1. monoclinic dicalcium aluminosilicate in P21: DFT (r2SCAN) E_form -3.32 eV/atom; vs expt.: Ca2Al2SiO7 (gehlenite, P-421m): formation enthalpy = -953 kcal/mol (298 K)
2. Rb2ThSi3O9 in P63/m: DFT (r2SCAN) E_form -3.12 eV/atom
3. cubic BaSnO3 in Pm-3m: DFT (r2SCAN) E_form -2.46 eV/atom
4. tetragonal Y2BiO2 in I4/mmm: DFT (r2SCAN) E_form -2.94 eV/atom